Computed values

compound & symmetry & method & result \\
\hline
SrGaBi & Pnma & r²SCAN+rVV10 & occupation n_4s per Ga atom 1.3; gallium 4s band centre (filled states only, Fermi level at zero) -6.33 eV; occupation n_4p per Ga atom 2.1; occupation n_6s per Bi atom 1.7; bismuth 6s band centre (filled states only, Fermi level at zero) -10.92 eV; occupation n_6p per Bi atom 4.2 \\
elpasolite Cs2KAlF6 & Fm-3m & DFT (r2SCAN) & occupation n_2p per F atom 5.8; centroid of the occupied F 2p PDOS (E$_{VBM}$ = 0) -1.09 eV \\
Ag$_{3}$S$_{4}$Ti & No. 215 & r²SCAN+rVV10 & occupation n_4d per Ag atom 9.7; silver 4d band centre (filled states only, Fermi level at zero) -3.65 eV; occupation n_3d per Ti atom 2.8; titanium 3d band centre (filled states only, Fermi level at zero) -2.37 eV; occupation n_3p per S atom 4.7; sulfur 3p band centre (filled states only, Fermi level at zero) -2.69 eV \\
GeSnY$_{2}$ & No. 11 & DFT (r2SCAN) & occupation n_4s per Ge atom 1.4; germanium 4s band centre (filled states only, Fermi level at zero) -8.70 eV; occupation n_4p per Ge atom 3.0; germanium 4p band centre (filled states only, Fermi level at zero) -2.63 eV \\
Ba$_{6}$NPt & No. 162 & r²SCAN+rVV10 & occupation n_5p per Ba atom 6.0; barium 5p band centre (filled states only, Fermi level at zero) -14.28 eV; occupation n_5d per Pt atom 9.5; platinum 5d band centre (filled states only, Fermi level at zero) -3.21 eV; occupation n_2p per N atom 4.8; nitrogen 2p band centre (filled states only, Fermi level at zero) -2.02 eV \\
C$_{9}$H$_{11}$Cl$_{3}$N$_{2}$O$_{5}$ & No. 2 & r²SCAN+rVV10 & occupation n_2p per C atom 2.6; centroid of the occupied C 2p PDOS (E$_{VBM}$ = 0) -4.58 eV; occupation n_1s per H atom 0.6; centroid of the occupied H 1s PDOS (E$_{VBM}$ = 0) -5.72 eV; occupation n_2p per O atom 4.6; centroid of the occupied O 2p PDOS (E$_{VBM}$ = 0) -3.09 eV \\
Al$_{3}$CuLa$_{2}$Pd$_{4}$ & No. 115 & DFT (r2SCAN) & occupation n_3d per Cu atom 9.7; copper 3d band centre (filled states only, Fermi level at zero) -2.64 eV; occupation n_3p per Al atom 2.1; aluminum 3p band centre (filled states only, Fermi level at zero) -2.66 eV \\
La$_{2}$SnY & No. 123 & DFT (r2SCAN) & occupation n_5d per La atom 2.4; lanthanum 5d band centre (filled states only, Fermi level at zero) -1.32 eV; occupation n_4f per La atom 0.1; lanthanum 4f band centre (filled states only, Fermi level at zero) -0.88 eV; occupation n_4d per Y atom 1.9; yttrium 4d band centre (filled states only, Fermi level at zero) -1.24 eV \\